First-principles data

- AgYSSe in R-3m: r²SCAN hole mass (harmonic mean over directions) 1.128 m_e, energy relative to the P21 structure 38.10 meV/atom
- AuYSrSeTe2 in Cmcm: PBEsol hole mass (harmonic mean over directions) 0.223 m_e, shear modulus (Hill average) 25.18 GPa, Young's modulus (Hill average) 64.57 GPa, Poisson's ratio (Hill average) 0.282, longitudinal speed of sound in a polycrystal 3.400 km/s, transverse speed of sound in a polycrystal 1.874 km/s
- Fr2SbIBr4 in I4mm: PBEsol hole mass (harmonic mean over directions) 1.875 m_e, shear modulus (Hill average) 5.24 GPa, Young's modulus (Hill average) 13.24 GPa, elastic constant C11 14.53 GPa, elastic constant C12 5.12 GPa
- Pb4At5I3 in Cm: r²SCAN+rVV10 hole mass (harmonic mean over directions) 0.657 m_e, highest zone-centre vibration of the computed cell 118.0 cm⁻¹, energy of mixing from PbAt2 and PbI2 in the P63mc structure 0.440 meV/atom